Computed values

Within DFT-LDA, the (010) surface of NaHS (P21/m) (9.0 Å film) is found to have an IP of 5.62 eV.